{"compound": "SnIr2S5", "space_group": "P2/m", "method": "r2SCAN+rVV10 and r2SCAN", "wavenumber of the most intense infrared band [cm-1]": 315, "intensity of the strongest infrared line [km/mol]": 210, "total IR intensity [km/mol]": 1239, "wavenumber of the highest-lying longitudinal polar phonon [cm-1]": 425}
{"compound": "BaCaPtO3", "space_group": "C2/m", "method": "DFT (r2SCAN)", "wavenumber of the most intense infrared band [cm-1]": 473, "intensity of the strongest infrared line [km/mol]": 1387, "total IR intensity [km/mol]": 4235, "wavenumber of the highest-lying longitudinal polar phonon [cm-1]": 730}
{"compound": "iodosodalite (Na4Al3Si3O12I)", "method": "DFT (r2SCAN)", "wavenumber of the most intense infrared band [cm-1]": 989, "intensity of the strongest infrared line [km/mol]": 4560, "total IR intensity [km/mol]": 13055, "wavenumber of the highest-lying longitudinal polar phonon [cm-1]": 1074}
{"compound": "MnInGaF6", "space_group": "P312", "method": "r2SCAN+U and HSE06", "wavenumber of the most intense infrared band [cm-1]": 352, "intensity of the strongest infrared line [km/mol]": 726, "total IR intensity [km/mol]": 2260, "wavenumber of the highest-lying longitudinal polar phonon [cm-1]": 514}